Computed values

B- and P-doped silica glass with B:P:Si = 3:2:14 (simulated as Si28B6P4O75), reaction Si-O + H2O → Si-OH + H-O of one molecule with one Si-O bond, one representative site, d(Si–O) = 1.62 Å, ∠Si–O–Si = 143°, attacked Si bound to 4 O, leaving O to 2 Si by rev-vdW-DF2 on r2SCAN+rVV10 geometries (remark: barely checked against measurements; the glass is a bond-switching model; probably about 0.2 eV too low, to judge by coupled cluster on molecules) => energy of the transition state with respect to the separated reactants (free molecule and glass) 1.37 eV, energy barrier relative to the most stable pre-reaction complex at the bond 1.56 eV
TiN(111) capped by 1 ML O in the next-layer N positions, with one in three O bearing H, reaction O-H* + Mo(cht)(CO)3 → O-Mo(CO)3(cht·H)* (Mo(cht)(CO)3 = tricarbonyl(cycloheptatriene)molybdenum), at a gas pressure of 10 Pa, in a 0.93 nm² simulation cell by transition-state theory on optB88-vdW//r2SCAN+rVV10 (remark: r2SCAN+rVV10 missed its lab check on sticking probabilities; a higher saddle may lie on the way; a lower path may exist; crowded by its periodic images; with estimated vibrations) => Arrhenius activation energy of the reaction from the adsorbed state at 250 °C 1.19 eV, log10 k_fwd (k_fwd in s⁻¹, adsorbed reactant) at 250 °C 1.8, log10 of the forward turnover frequency in s⁻¹ at 250 °C, neglecting the reverse reaction -3.2
short-circuited TiN(001)/PbTiO3(001)/TiN(001) heterostructure with PbTiO3 in the tetragonal P4mm phase, 16 cation planes thick, ending in TiO2 below and PbO above, rock-salt TiN strained to fit the film, abrupt single-domain model, at the top electrode by PBEsol on r2SCAN+rVV10 geometries (remark: the same calculation in r2SCAN+rVV10 missed its lab check; the electrode is strained by up to 8.1%; sensitive to the k-mesh; carriers spilled into the film in r2SCAN+rVV10, so barriers and fields reflect a pinned band edge, not the interface; includes any change in the interface's bonding) => switching-induced shift of the electron injection barrier (P away from minus toward the electrode) 0.12 eV
amorphous TiO2 network, reaction Ti-O + HF → Ti-F + H-O of one molecule with one Ti-O bond, once the molecule has reacted with one 1.78 Å bond between the attacked Ti (bonded to 5 O) and the leaving O (bonded to 2 Ti, bond angle 131°), selected for its low transition state by r2SCAN+rVV10 (remark: a learned potential made the glass; other bonds change too; the attacked bond doesn't fully break) => net atomic charge on the attacked Ti (Bader) 2.36 e, AIM charge on the departing oxygen atom -1.24 e, Bader charge of the fluorine from the molecule -0.70 e, Bader charge on the transferred H atom 0.66 e
amorphous SiO2 with 4.1 OH per 100 Å² of surface, reaction O-H* + Hf(NMe2)4 → O-Hf(NMe2)3* + HNMe2 (Hf(NMe2)4 = tetrakis(dimethylamido)hafnium) at a full inhibitor layer of butanoic acid (bound by nPrCOOH + OH* → C4H7O2* + H2O; 3.4 per nm²), less one molecule per cell,, at a gas pressure of 10 Pa, in a 1.45 nm² simulation cell by transition-state theory on ωB97M-V//r2SCAN+rVV10 (remark: not checked against measurements; from a constrained structure, not a true saddle; one patch of a glass that a learned potential made; the slab has a lower form; the true top may be higher; with estimated vibrations) => log10(r_net / s⁻¹) per site at 150 °C, competing reactions neglected 4.1, log10(r_net / s⁻¹) per site at 250 °C, competing reactions neglected 3.1, log10(r_net / s⁻¹) per site at 350 °C, competing reactions neglected 1.8
bare monoclinic ZrO2(-111), reaction Hf(NEtMe)4 → Hf(NEtMe)3* + NEtMe* (dissociative adsorption), 1.33 nm² cell by ωB97M-V//r2SCAN+rVV10 (remark: not checked against measurements; a more strongly bound state lies off this path) => binding energy before reaction (negative if bound) -3.88 eV
bare (0001) face of ruthenium, reaction Ru(PhEt)(Et-chd) → Ru(PhEt)* + Et-chd* (Ru(PhEt)(Et-chd) = (1-ethyl-1,4-cyclohexadiene)(ethylbenzene)ruthenium) at a full inhibitor layer of bis(dimethylamino)dimethylsilane (bound by SiMe2(NMe2)2 → SiC6H17N2* + ½ H2; 1.9 per nm²), at a gas pressure of 10 Pa, in a 1.57 nm² simulation cell by transition-state theory on rev-vdW-DF2//r2SCAN+rVV10 (remark: not checked against measurements; a by-product's leaving isn't counted; a higher saddle may lie on the way; a spectator ligand has slipped on or left its metal; from a constrained structure, not a true saddle; the inhibitors move aside, over an unknown barrier; with estimated vibrations) => log10(r_net / s⁻¹) per site at 150 °C, competing reactions neglected -33.2, log10(r_net / s⁻¹) per site at 250 °C, competing reactions neglected -26.9, log10(r_net / s⁻¹) per site at 350 °C, competing reactions neglected -22.6
one additional N atom incorporated in an amorphous WN matrix, most favorable site in a single supercell, 2.00, 2.05, 2.06 and 2.15 Å from nearby W atoms, zero-point energy not included by RPBE on rescaled r2SCAN geometries (remark: not checked against measurements; a learned potential made the glass) => absorption energy per atom at the most stable site relative to N2 gas -0.04 eV
Ru in place of one W atom 4.6 Å below the W(100) surface by r2SCAN+rVV10 on rescaled rev-vdW-DF2 geometries (remark: the same calculation in rev-vdW-DF2 missed its lab check on pure metals) => E_f(Ru_W) with respect to solid Ru and W 0.62 eV
reaction CH3I* → CH3* + I* on Ru/Si-terminated CsCl-type RuSi(110) by harmonic transition-state theory on RPBE//rev-vdW-DF2 => decadic logarithm of the forward rate coefficient in s⁻¹ at 200 °C 1.8, decadic logarithm of the forward rate coefficient in s⁻¹ at 300 °C 3.7, decadic logarithm of the forward rate coefficient in s⁻¹ at 400 °C 5.0, log₁₀(k_−1/s⁻¹), reverse step, per site with θ = 1 for each reacting adsorbate, T = 300 °C -2.2, log₁₀ of the surface reaction probability per collision from the gas phase at 300 °C -10.8
Ni [Fm-3m, cubic], FM spin configuration by PBEsol on rescaled RPBE geometries => magnetic moment 0.6 μ_B/atom [experiment: saturation moment per atom = 0.62 μB (0 K)]
gas-phase dissociation Si(OMe)3(OCH2CF3)⁺ → Si(OMe)3⁺ + OCH2CF3 by ωB97M-V//ωB97X-D3(BJ) (remark: not checked against measurements) => ΔE_diss(0 K) 1.68 eV
surface reaction HCOOH(ads) + F(ads) → HCOO(ads) + HF(ads) on Mo(110) by rev-vdW-DF2 => TS O···H distance (bond cleavage) 1.21 angstrom, H···F distance in the TS geometry (bond making) 1.17 angstrom, ν_imag of the transition state (magnitude, slab frozen) 403 1/cm, q_ads(TS), net Bader charge -1.64 e, zero-point energy correction to the forward activation energy -0.12 eV
Al3Ir [P63/mmc, hexagonal] by r2SCAN (remark: not checked against measurements; the lattice has imaginary phonons at 295 K in one or more functionals) => dimensionless electron–phonon coupling λ_el-ph 0.634, λ_tr along the a axis 0.314, transport electron-phonon coupling constant λ_tr along c 0.515, ω_log 12.2 meV
gaseous Ru(OAc)⁺, triplet, cation of: (acetato)ruthenium by ωB97X-D3(BJ) => Ru–O distance (center to ligand) 1.967 angstrom, O–Ru–O interatomic angle 65 °
gas-phase abstraction reaction of CoCl2 with CH3 to give CoCl and CH3Cl by CCSD(T)//ωB97X-D3(BJ) (remark: the same calculation in ωB97M-V missed its lab check on transition metals' reaction enthalpies; a large T1 diagnostic) => enthalpy of reaction at 298 K 71.3 kJ mol⁻¹
CaPdSn [Pnma, orthorhombic], at the r2SCAN equilibrium geometry, lattice constants ordered b < a < c by HSE06 + Boltzmann transport with a constant mean free path (remark: the same calculation in r2SCAN missed its lab check) => ordinary low-field Hall coefficient R_H for B ∥ a at 295 K (negative for electrons) 1.53 ×10⁻¹⁰ m³/C, ordinary low-field Hall coefficient R_H for B ∥ b at 295 K (negative for electrons) -3.88 ×10⁻¹⁰ m³/C, weak-field ordinary Hall constant at 295 K for a c-axis field (positive if hole-like) -4.49 ×10⁻¹⁰ m³/C, directional mean of the ordinary Hall coefficient for ω_cτ ≪ 1 at 295 K (R_H < 0 for electrons) -2.28 ×10⁻¹⁰ m³/C
a-InGaZnO4 (low density, 4.75 g/cc), O atom (bonded to 1 In, 1 Ga and 1 Zn; 2.16 Å from the defect) at interstitial H (charge +1; as a hydroxyl; nearest metals Ga at 2.4 Å, Zn at 2.5 Å, Zn at 2.7 Å, Zn at 2.7 Å and Zn at 3.2 Å) by r2SCAN (remark: such values missed their lab check; a learned potential made the glass; the sign means little, as η is near 1) => electric quadrupole coupling constant C_Q of the O-17 nucleus 2.88 MHz, asymmetry parameter of the nuclear quadrupole interaction 0.98
AlN [P63mc], ordered alloy with Si on 1 of 8 N sites, wurtzite structure, neutral Al8N7Si cell of symmetry P3m1, in shear on (10-10) along [-12-10], other stresses relaxed by r2SCAN => strain perpendicular to the slip plane at a shear strain of 1.4% 0.0 %, strain perpendicular to the slip plane at a shear strain of 3.5% -0.2 %, strain perpendicular to the slip plane at a shear strain of 7% -0.2 %, strain perpendicular to the slip plane at a shear strain of 10.5% 0.0 %, strain perpendicular to the slip plane at a shear strain of 14% 0.4 %, strain perpendicular to the slip plane at a shear strain of 17.5% 0.9 %
[Zr(C4H3O6)(OH)(H2O)3] in aqueous solution, pentagonal bipyramidal, singlet, ligand bound by 1 alcohol O and 2 carboxyl O, protonated at alcohol O; ligand, in any protonation state: L-tartrate by ωB97M-V/SMD//B3LYP-D4 with no outer waters => Zr IAO atomic charge 1.71 e, intrinsic atomic orbital charge on the L-tartrate ligand -1.91 e, average H2O ligand charge (IAO) 0.19 e, partial charge on the hydroxide ligand from intrinsic atomic orbital analysis -0.37 e, charge of the most positive hydrogen atom in the intrinsic atomic orbital basis 0.442 e
the aqueous oxidation of the Si-Si bond of Si(SiH3)(OH)F-SiH3 (a cluster model of silicon) by peracetic acid, 3 further explicit waters, etchant at 1 mol/L, multistep oxidation by PBE0-D3(BJ)/SMD//B3LYP-D4 (remark: this method missed its lab check; the change with temperature is unreliable) => log10 of the Eyring rate constant per bond (s⁻¹) at 80 °C and 1 M etchant 3.7
perovskite compound PbZrO3, R3c phase, no external stress by PBEsol (remark: not checked against measurements) => lowest Γ-point optical phonon frequency (20-atom cell, no LO-TO splitting) 41 1/cm, highest long-wavelength optical phonon frequency (20-atom cell, no longitudinal-transverse splitting) 771 1/cm
a-InGaZnO (In:Ga:Zn = 3:1:1), In atom (neighbours O at 2.12, 2.14, 2.15, 2.22 and 2.34 Å; H at 1.80 Å; nearest metal Zn at 3.10 Å; 1.8 Å from the defect) at interstitial H (charge -1; as H on metal; nearest metals In at 1.8 Å, In at 2.2 Å, Ga at 2.9 Å, In at 3.0 Å and Zn at 3.7 Å) by HSE06 ΔSCF on r2SCAN geometries (remark: not checked against measurements; a learned potential made the glass; usually not the lowest form at this charge; includes a lasting rearrangement of the glass; without the cell's charged background, about 0.2 eV higher per unit of positive charge) => core-electron binding energy shift ΔCEBE of In 3d from the In mean in the defect-free film -0.49 eV
HfO2 [P21/c, monoclinic], baddeleyite phase, a < b < c, β = 100°, equibiaxial tensile strain in the (001) plane, relaxed along the plane normal by HSE06 on r2SCAN geometries (remark: not checked against measurements) => ideal strength under biaxial loading estimated at the strain where the r2SCAN stress–strain curve peaks 18.2 GPa
SiCl2F2* dissociation to SiClF2* + Cl* on the CoSi(100) surface exposing both Co and Si by RPBE//rev-vdW-DF2 (remark: an adsorbed state has a lower form, perhaps behind a barrier; DFT didn't follow the whole path; the reactant is unbound in this method, so this means little) => E_TS − E_IS, with the adsorbed reactant as initial state 0.54 eV
C [Fd-3m], B on C's site next to N on C's site, in its lowest form at each charge by HSE06 => algebraically smallest eigenvalue of P_ij, the elastic dipole tensor, in the -1 charge state with E_F at the valence-band edge (positive if the crystal expands) 1.5 eV, elastic dipole tensor, middle principal component, q = -1, E_F at VBM, positive if the defect expands the lattice 1.6 eV, highest elastic dipole principal value for the defect with charge -1, Fermi level at the top of the valence band (expansion positive) 24.2 eV
the Σ21 (541)[-111] symmetric tilt grain boundary in fcc Al by RPBE (remark: the same calculation in r2SCAN missed its lab check) => excess energy of the grain boundary per unit area 0.446 J m⁻²
amorphous Al2O3 with 7.2 OH per 100 Å² of surface, MoO2Cl2 adsorbed on a full inhibitor layer of trichloro(propyl)silane (bound by Si(nPr)Cl3 + H* → SiC3H7Cl2* + HCl; 2.7 per nm²), less one molecule per cell,, 1.11 nm² surface unit cell by ωB97M-V//r2SCAN+rVV10 (remark: not checked against measurements; one patch of a glass that a learned potential made; the slab has a lower form) => molecular adsorption energy (negative if bound) -1.13 eV
amorphous In-Zn oxide (In:Zn = 2:1), H atom (neighbours In at 1.82 Å (which has 5 O), In at 2.28 Å (4 O); nearest O at 2.51 and 2.68 Å) at an O vacancy holding two H (charge 0; as two H on metals; the missing O was bonded to 4 In; nearest metals In at 2.1 Å, In at 2.2 Å, In at 2.7 Å, In at 3.0 Å and In at 3.5 Å) by r2SCAN (remark: such values missed their lab check, which had only other elements; a learned potential made the glass; the structure isn't a minimum in HSE06) => ²H C_Q 0.049 MHz, asymmetry parameter of the nuclear quadrupole interaction 0.09
[Hf(C5H7O2)(OH)3(H2O)] in aqueous solution, distorted octahedral, singlet, ligand bound by 2 carbonyl O; ligand, in any protonation state: acetylacetonate by ωB97M-V/SMD//B3LYP-D4 with no outer waters => Wiberg bond order from Hf to the ligand's carbonyl O 0.45, lowest Hf–hydroxide bond order (Wiberg) 0.81, highest Wiberg bond index (WBI) between Hf and a hydroxide ligand 0.84, Hf–OH2 Wiberg bond index 0.28
4H-SiC, Se incorporated on the C sublattice, C_h site, net magnetic moment 0 μB when the charge is +2 and 1 μB when it is +1 by HISS (remark: from an extrapolated curve; such values missed their lab check) => relaxation energy in charge state +1, from the equilibrium geometry of charge state +2 0.43 eV, Huang–Rhys factor on the q = +1 potential energy surface, starting from the q = +2 structure 8.4
unimolecular decomposition of CuO2(g) to CuO(g) and O(g) by r2SCAN-D4//ωB97X-D3(BJ) (remark: not checked against measurements; the double hybrid and the other functionals disagree; a ground state's spin is unsure) => bond dissociation energy at 0 K 3.34 eV